Simulation summary

crystal, case, theory, remark, "q_Bader(W), interlayer average [e]", "q_Bader(C), interlayer average [e]"
fcc Cu(111) / ~10 Å melt-quenched W₂C / fcc Cu(111) junction, "the lowest in energy of 3 small samples, listed from the bottom up, close-packed rows parallel, the two leads twinned", DFT (r2SCAN), a learned potential made the glass, 0.77, -1.54